Simulation summary

r2SCAN gives Li<sub>2</sub>BaV<sub>2</sub>O<sub>7</sub> in R32, rhombohedral a shortest V–O distance of 1.69 angstrom, a shortest Li–O distance of 1.86 angstrom and a shortest Ba–O distance of 2.71 angstrom. r2SCAN+rVV10 predicts that BaMg<sub>2</sub>ZnSe<sub>4</sub> in Cmcm, orthorhombic has an elastic stiffness C44 of 10.9 GPa, an elastic stiffness C55 of 32.3 GPa and an elastic stiffness C66 of 36.0 GPa. r2SCAN gives Zr2S3 in C2/m a free-carrier plasma energy without interband screening of 3.92 eV, a smallest eigenvalue of the unscreened plasma frequency tensor of 3.13 eV, a lowest volume plasmon energy E<sub>p</sub> of 20.14 eV, a plasmonic quality factor −ε<sub>1</sub>/ε<sub>2</sub> at 633 nm of 0.47, a solar absorptance of an opaque sample of 53 % and a T<sub>lum</sub> (film thickness 10 nm) of 67 %. r2SCAN+rVV10 gives Sr<sub>3</sub>Cu<sub>2</sub>Sb<sub>4</sub> in C2/m, monoclinic a formation energy from the elements of -0.7 eV per atom. r2SCAN predicts that Sn-119 Moessbauer spectrometry of Ta<sub>12</sub>Sn<sub>3</sub>As in Pmmm, orthorhombic has an average isomer shift relative to CaSnO<sub>3</sub> or SnO<sub>2</sub> of 1.25 mm/s. r2SCAN gives CuGaZrSe<sub>3</sub> in Cmcm, orthorhombic a principal EFG component V<sub>zz</sub> at the Cu site of 0.72 ×10²¹ V/m², an EFG asymmetry (Cu) of 0.62, a Cu quadrupolar coupling magnitude of 3.82 MHz, a highest ν<sub>NQR</sub>(Cu) of 2.03 MHz, a principal EFG component V<sub>zz</sub> at the Ga site of 1.06 ×10²¹ V/m² and an EFG asymmetry (Ga) of 0.48. r2SCAN predicts that Be4TeO7 in F-43m has an electron effective mass for density of states calculations of 0.34 m₀, an effective conduction band density of states (300 K) of 5e+18 per cm³, a hole effective mass of 2.6 m₀, a density-of-states mass m<sub>d</sub>* for holes of 6.2 m₀, a hole effective density of states (Nv) at room temperature of 3.9e+20 per cm³ and a ΔE(VB1–VB2) of 0.00 eV. r2SCAN predicts that Zr<sub>5</sub>InGa<sub>2</sub> in I4/mcm, tetragonal has a principal EFG component V<sub>zz</sub> at the In site of 0.29 ×10²¹ V/m², an EFG asymmetry (In) of 0.00, an In quadrupolar coupling magnitude of 5.41 MHz, a highest ν<sub>NQR</sub>(In) of 0.901 MHz, a principal EFG component V<sub>zz</sub> at the Ga site of -4.17 ×10²¹ V/m² and an EFG asymmetry (Ga) of 0.88. r2SCAN predicts that TiTa<sub>6</sub>Sn in Amm2, orthorhombic has a calculated band gap of 0.0 eV. r2SCAN predicts that SrY<sub>3</sub>Zn<sub>4</sub> in P4/mmm, tetragonal has a worst-axis ρ<sub>0λ</sub> of 18.7 ×10⁻¹⁶ Ω m². r2SCAN+rVV10 predicts that AgOF<sub>2</sub> in C2, monoclinic has an average partial charge on silver by Bader partitioning of 1.25 e, an average partial charge on oxygen by Bader partitioning of 0.00 e and an average partial charge on fluorine by Bader partitioning of -0.63 e. r2SCAN gives LaZn2Ga5 in Immm a shortest Zn–Ga distance of 2.49 angstrom and a shortest La–Ga distance of 3.33 angstrom.